Simulation summary

1. pristine RuAl(110), ordered monolayer of the alcohol C10H5F17O (R-OH → RO* + ½ H2, R = 1H,1H,2H,2H-perfluorodecyl), surface density 2.28 molecules per nm², 2 in each cell: rev-vdW-DF2 (remark: r2SCAN+rVV10's magnetism here may be an artefact) number of gauche defects in the tails 0 per cell, mean count of surface attachment bonds 3 per molecule, mean bonding distance between oxygen in the molecule and aluminum in the surface 1.99 Å, mean bonding distance between oxygen in the molecule and ruthenium in the surface 2.35 Å
2. unmodified molybdenum (110), ordered monolayer of the carboxylic acid C7H5F9O2 (R-COOH → RCOO* + ½ H2, R = 1H,1H,2H,2H-perfluorohexyl), surface density 2.38 molecules per nm², 1 in each cell: rev-vdW-DF2 (remark: a carboxylate has bent over, and binds through its carbon too) number of gauche defects in the tails 0 per cell, mean count of surface attachment bonds 6 per molecule, mean bonding distance between oxygen in the molecule and molybdenum in the surface 2.17 Å, mean bonding distance between carbon in the molecule and molybdenum in the surface 2.49 Å